First-principles data

r2SCAN gives a Ga atom (bonded to 4 O; 3.61 Å from the defect) at an O vacancy with one H 3.4 Å away (charge +1; as H on metal; the missing O was bonded to 2 Ga and 1 Zn; the metals nearest to the vacant site are Ga at 1.7 Å, Ga at 2.0 Å, Zn at 2.1 Å, Ga at 3.3 Å and Zn at 3.4 Å) in amorphous GaZnO_x (Ga/Zn = 2/1) (remark: not checked against measurements; a learned potential made the glass; without the cell's charged background, about 0.2 eV higher per unit of positive charge; with the core hole its sign may differ) an initial-state Ga 1s core-level shift (CLS) from the mean Ga binding energy in the defect-free film of -0.40 eV and an initial-state Ga 1s core-level binding energy shift relative to the same atom in the defect-free structure of -0.36 eV.
r2SCAN predicts that a Ga atom (bonded to 4 O; 1.57 Å from the defect) at an O vacancy (charge +2; the missing O was bonded to 2 Ga; nearest metals Ga at 1.6 Å, Ga at 2.7 Å, Zn at 2.8 Å, Ga at 3.1 Å and In at 3.5 Å) in amorphous phase of In-Ga-Zn-O with 1:3:2 cation stoichiometry (remark: not checked against measurements; a learned potential made the glass; includes a lasting rearrangement of the glass; without the cell's charged background, about 0.2 eV higher per unit of positive charge; with the core hole its sign may differ) has an initial-state Ga 1s core-level shift (CLS) from the mean Ga binding energy in the defect-free film of -0.04 eV and an initial-state Ga 1s core-level binding energy shift relative to the same atom in the defect-free structure of 0.32 eV.
r2SCAN gives a Ga atom (bonded to 5 O; 2.84 Å from the defect) at interstitial H (charge -1; as H on metal; nearest metals Ga at 1.5 Å, Ga at 2.4 Å, Ga at 2.8 Å, Ga at 3.1 Å and Ga at 3.3 Å) in amorphous In-Ga-Zn oxide (In:Ga:Zn = 2:3:1) (remark: not checked against measurements; a learned potential made the glass; usually not the lowest form at this charge; includes a lasting rearrangement of the glass; without the cell's charged background, about 0.2 eV higher per unit of positive charge; with the core hole its sign may differ) an initial-state Ga 1s core-level shift (CLS) from the mean Ga binding energy in the defect-free film of -0.18 eV and an initial-state Ga 1s core-level binding energy shift relative to the same atom in the defect-free structure of 0.01 eV.
r2SCAN gives a Ga atom (with a share of the trapped electrons; neighbours O at 1.92, 2.01, 2.01 and 2.11 Å; nearest metal Ga at 2.46 Å; 3.34 Å from the defect) at interstitial H (charge -1; as a hydroxyl; nearest metals Ga at 2.5 Å, Ga at 2.6 Å, Ga at 3.1 Å, Ga at 3.1 Å and Ga at 3.2 Å) in Ga2O3 (amorphous) (remark: not checked against measurements; a learned potential made the glass; metals trap two of the electrons; includes a lasting rearrangement of the glass; without the cell's charged background, about 0.2 eV higher per unit of positive charge; with the core hole its sign may differ) an initial-state Ga 1s core-level shift (CLS) from the mean Ga binding energy in the defect-free film of -0.49 eV and an initial-state Ga 1s core-level binding energy shift relative to the same atom in the defect-free structure of 0.20 eV.